First-principles data

Zn4SO3 (space group Pm-3m) was studied in r²SCAN (remark: doubtful: it includes the strain energy of another functional's geometry), where its mixing energy relative to ZnO and ZnS in the Fm-3m structure equals 201.0 meV atom⁻¹.